formula, symmetry, system, functional, remark, surface formation energy [J m-2]
AcTlSe₂, R3̄m, "(112̄0) facet, film thickness 4.5 Å", HSE, -, 0.42
NaRaIrH₆, F4̄3m, "(110) facet, film thickness 8.4 Å", HSE, "doubtful: the cells may differ in a second way, such as a distortion that only some of them made, so their differences needn't come from the stated change", 0.38
Mg3Au2In, Pmc21, "(110) surface, 11.9 Å film", GGA-PBEsol, -, 1.09
Ta4NbGe3, I4/mcm, "(100) surface, 10.1 Å film", GGA-PBEsol, -, 2.71